First-principles data

| Compound | Case | Theory | Remark | Result |
|---|---|---|---|---|
| bare Cu(111) surface | reaction [C2H2N3]* + Ru(EtCp)2 → EtCp* + [C2H2N3]Ru(EtCp)* (Ru(EtCp)2 = bis(ethylcyclopentadienyl)ruthenium) at a full inhibitor layer of 1,2,4-triazole (bound by triazole → C2H2N3* + ½ H2; 5.4 per nm²), supercell area 1.48 nm², p_gas = 10 Pa | transition-state theory on r2SCAN+rVV10 | not checked against measurements; from a constrained structure, not a true saddle; its electronic state is in doubt; the final products' energy is unknown; with estimated vibrations | log10(net TOF / s⁻¹) at 150 °C, without competing reactions -41.7; log10(net TOF / s⁻¹) at 250 °C, without competing reactions -33.9; log10(net TOF / s⁻¹) at 350 °C, without competing reactions -28.5 |
| amorphous HfO2 film surface with an areal OH density of 6.7/nm² | reaction O-H* + MoCp2H2 → O-MoH(C5H5)2* + H2 (MoCp2H2 = bis(cyclopentadienyl)dihydridomolybdenum), 1.19 nm² surface unit cell | rev-vdW-DF2//r2SCAN+rVV10 | not checked against measurements; one patch of a glass that a learned potential made | reaction energy before product desorption, relative to the separated reactants -0.02 eV; overall energy change of reaction from isolated reactants to isolated products 0.03 eV; overall energy change from isolated reactants to isolated products (with annealing of the surface) -0.14 eV; ΔE_des (gaseous product) 0.04 eV |
| bare W(110) | reaction [C4H10O3Si]H* + Hf(NMe2)4 → [C4H10O3Si]Hf(NMe2)3* + HNMe2 (Hf(NMe2)4 = tetrakis(dimethylamido)hafnium) at a full inhibitor layer of butyltrihydroxysilane (bound by Si(nBu)(OH)3 → SiC4H11O3* + ½ H2; 5.4 per nm²), less one molecule per cell,, 1.48 nm² cell, gas at 10 Pa | transition-state theory on rev-vdW-DF2//r2SCAN+rVV10 | not checked against measurements; the reference layer relaxed to a lower form; with estimated vibrations | Arrhenius activation energy for reaction from the adsorbed state (250 °C) 1.38 eV; log10(k/s⁻¹) from the adsorbed state at 250 °C -4.8; log10 of the rate constant of the reverse reaction in s⁻¹ at 250 °C 9.0; log10 of the reaction probability at 250 °C -19.8 |
| clean TiN(100) surface | full inhibitor layer of benzoic acid (bound by PhCOOH → C7H5O2* + ½ H2), inhibitor coverage 5.6 nm⁻² (molecules), 1.78 nm² cell | RPBE//r2SCAN+rVV10 | r2SCAN+rVV10 missed its lab check on layers' densities and losses; its electronic state is in doubt | mean reaction energy, ΔE_rxn, per molecule -0.52 eV |
| α-cristobalite SiO2(101) slab terminated with chlorine at 4.9 atoms/nm² | RuO4 adsorbed, 1.63 nm² surface unit cell | ωB97M-V//r2SCAN+rVV10 | not checked against measurements | molecular adsorption energy, E(surface + molecule) − E(surface) − E(molecule) -0.39 eV |
| bare Ru(0001) surface | reaction Ru(tmm)(CO)3 → Ru(tmm)(CO)2* + CO* (Ru(tmm)(CO)3 = tricarbonyl(trimethylenemethane)ruthenium) at a full inhibitor layer of 1,2-ethanedithiol (bound by ethanedithiol → C2H5S2* + ½ H2; 3.2 per nm²), less one molecule per cell,, supercell area 1.57 nm², p_gas = 10 Pa | transition-state theory on optB88-vdW//r2SCAN+rVV10 | not checked against measurements; an unconfirmed saddle; other bonds change too; the product can fall back, so it assumes a further step that takes 1 s; with estimated vibrations | log10(net TOF / s⁻¹) at 150 °C, without competing reactions -4.7; log10(net TOF / s⁻¹) at 250 °C, without competing reactions -3.8; log10(net TOF / s⁻¹) at 350 °C, without competing reactions -3.2 |